Calculations on Ca1 Ga2 Ni1 (Cmcm) with DFT-r2SCAN yield an energy of formation of -0.53 eV/atom.
With DFT-r2SCAN, we obtain for ThIr3B2 (P6/mmm) an energy of formation of -0.75 eV/atom.
With DFT-r2SCAN, we obtain for SrAu3Ge (I4mm) an energy of formation of -0.54 eV/atom.
With DFT-r2SCAN, we obtain for Ba1 N1 Ni1 (P42/mmc) an energy of formation of -0.52 eV/atom.